At the ωB97X-D3(BJ) level, an intermediate of the gas-phase ligand exchange Zr(N(CH3)2)4 + SiH2Cl2 → Zr(N(CH3)2)3Cl + SiH2ClN(CH3)2 (singlet, with both the old and the new bonds) shows a d(Zr–N) for the bond broken by the reaction of 2.25 Å, a Mayer bond order for the zirconium–nitrogen bond that undergoes cleavage in the reaction of 0.46, a d(Si–Cl) for the bond broken by the reaction of 2.17 Å, a Mayer bond order for the silicon–chlorine bond that undergoes cleavage in the reaction of 0.83, a Zr–Cl distance (bond formed in the reaction) of 2.74 Å and a Mayer bond order for the zirconium–chlorine bond established in the course of the reaction of 0.39.